Ti transport along the Σ5 (001) twist grain boundary in fcc Rh by RPBE (remark: the same calculation in r2SCAN missed its lab check; may depend on the cell's width) => segregation energy from its most stable site in bulk Rh (negative if bound) -0.14 eV
Mo diffusion along the coincidence interface of Rh(111) with O-terminated α-quartz SiO2(0001), matched at 13:4 surface cells, rotated by 13.9°, SiO2 strained by -1.5% and -1.5% by r2SCAN (remark: this method missed its lab check; an idealized interface; metastable, as the host can rebuild around the defect; not relaxed in its magnetic state) => segregation energy from its most stable site in bulk Rh (negative if bound) -1.08 eV